Simulation summary

Formula; Symmetry; System; Theory; Remark; Result
CuInBr4; I-4; -; DFT-HSE06; -; "theoretical minimum direct energy gap 2.677 eV; directional harmonic mean hole mass ⟨1/mh*⟩⁻¹ 1.982 m0"
tetragonal Cu2AuAg5; I4/mmm, tetragonal; -; DFT-r2SCAN; doubtful; "basal-plane ρe-ph at 300 K 3.127 μΩ-cm; λep 0.189"
IrGa2; Immm; on the lattice of IrAl2; DFT-PBEsol; -; resistivity ρ at 300 K 27 μΩ-cm
trigonal Ni9Pd2Li; P-3m1, trigonal; using the LiPd2Cu9 cell parameters; DFT-PBEsol; without LO-TO splitting; maximum zone-center phonon frequency (no LO-TO splitting) 410 cm-1